With r²SCAN+rVV10, we obtain for monoclinic Ta<sub>2</sub>TiS<sub>6</sub> (C2/m) a monolayer thickness t (top to bottom atomic plane) of 2.99 Å, a relaxation strain of the exfoliated layer of 0.0 %, a bulk interlayer spacing of 6.03 Å and a d<sub>min</sub> (interlayer, atom to atom) of 3.59 Å.
With r²SCAN+rVV10, we obtain for trigonal GaYI (P-3m1) a monolayer thickness t (top to bottom atomic plane) of 8.04 Å, a relaxation strain of the exfoliated layer of 0.0 %, a bulk interlayer spacing of 11.46 Å and a d<sub>min</sub> (interlayer, atom to atom) of 4.19 Å.